Q: What does MACE-MPA-0+D3(BJ) (machine-learned potential) give for Ge3AsP2 in C2/m?
A: The volume is 22 Å^3/atom.

Task: estimate the DFT-PBEsol result for Au2C3SeS2 in P-1.
Answer: volume 18 Å^3/atom

Q: What does DFT-r2SCAN give for MgPb7SeS7 in Cm?
A: The volume is 26 Å^3/atom.

Task: estimate the DFT-r2SCAN result for Y4Ag4Se3STe4 in Pm.
Answer: volume 27 Å^3/atom

Task: estimate the SevenNet-l3i5 (machine-learned potential) result for LaSb2O4I in P4/mmm.
Answer: volume 19 Å^3/atom

Task: estimate the DFT-PBEsol result for Ir₂Sb₂SeS in #4.
Answer: volume 19 Å^3/atom

Q: What does DFT-r2SCAN give for intermetallic PdPtAg₇ in #174?
A: The volume is 17 Å^3/atom.

Q: What does r²SCAN+rVV10 give for PtNi2Te3S3 in R3?
A: The volume is 19 Å^3/atom.